Simulation summary

r2SCAN+rVV10 run on CaMgSi2O6 glass, reaction Ca-O + NH3 → Ca-NH2 + H-O of one molecule with one Ca-O bond, at one 2.31 Å bond picked for a low transition state and for a low product, with the attacked Ca bonded to 6 O, and the leaving O to 1 Si and 2 Ca at angles of 108° and 132° to the bond, at the transition state (remark: a learned potential made the glass; other bonds change too; the attacked bond doesn't fully break) finished: Bader charge of the attacked Ca = 1.64 e, Bader charge of the leaving O = -1.53 e, Bader charge of the molecule's N = -1.48 e, Bader charge of the transferred H = 0.69 e